r2SCAN + spin-orbit coupling predicts that CsCdScO3 (#63) has a r2SCAN band gap with spin-orbit coupling of 3.07 eV.